At the r2SCAN level, Mn4 Nb5 W1 [P4/mmm] shows a states at Fermi level with spin-orbit coupling of 0.53 per eV per atom and a cohesive energy with spin-orbit coupling of 5.18 eV/atom. According to r2SCAN, Al6 Sr1 Zn2 [P4/mmm] has a quadrupole coupling size (Zn) of 7.95 MHz and a highest NQR line (Zn) of 2.38 MHz. At the r2SCAN level, Cu4Ga3 [R-3] shows a width of hyperbolic range of 0.00 eV and a mean interband ε2 from 800 to 2500 nm of 50. According to r2SCAN, Ge1 Sn1 Y2 Zn1 [Pmmn] has a bulk modulus of 71 GPa. According to r2SCAN, Zr4InSbN2 [P-6m2] has a unscreened plasma energy of free electrons of 3.69 eV, a least unscreened plasma energy over polarisations of 2.34 eV, a lowest plasmon of 14.64 eV, a plasmonic quality −ε1/ε2 at 633 nm of 0.04, a sunlight absorbed by an opaque piece of 42 % and a daylight through a 10 nm film of 22 %. At the r2SCAN level, Mo4Zn5 [I4/mmm] shows an absorption of a small sphere in water (400 to 700 nm) of 9.6 μm²/μm³ and an absorption of a small sphere in water (700 to 1350 nm) of 3.5 μm²/μm³. According to r2SCAN+U, Cu3 Ni4 O12 Zn1 [Im-3] has a volume of 9.0 Å³ per atom. According to r2SCAN+rVV10, La4SbAsS2 [P2/m] has a band centre from the Fermi level (filled shells, Sb 5p) of -2.29 eV, an electrons per atom (filled shells, As 4s) of 1.5, a band centre from the Fermi level (filled shells, As 4s) of -10.44 eV, an electrons per atom (filled shells, As 4p) of 3.8, a band centre from the Fermi level (filled shells, As 4p) of -2.47 eV and an electrons per atom (filled shells, S 3p) of 4.6. According to r2SCAN, Ni2RhPdSi2 [P4mm] has an electrons per atom (filled shells, Ni 3d) of 8.9, a band centre from the Fermi level (filled shells, Ni 3d) of -2.23 eV, an electrons per atom (filled shells, Rh 4d) of 8.5, a band centre from the Fermi level (filled shells, Rh 4d) of -2.61 eV, an electrons per atom (filled shells, Pd 4d) of 9.3 and a band centre from the Fermi level (filled shells, Pd 4d) of -3.78 eV. At the r2SCAN level, BaSr2Ge4 [Immm] shows an interband ε2 (3 eV) of 13 and an interband ε2 (5 eV) of 6.8. According to r2SCAN, Nowotny phase Nb5Si3N has a bulk modulus of 217 GPa. According to r2SCAN+U+rVV10, F3 O1 W1 [C2/m] has an electron mass within layers of 0.36 m_e, an electron density of states mass of 2.7 m_e, an effective density of conduction states at 300 K of 1.1e+20 per cm³, a distance to the next conduction band of its spin of 0.36 eV, a hole mass of 2.8 m_e and a hole mass within layers of 1.9 m_e.